DFT results

- monoclinic LuFCl2 (C2/c, #15): r²SCAN mean Lu–neighbor distance (2 nearest neighbors) 2.126 Å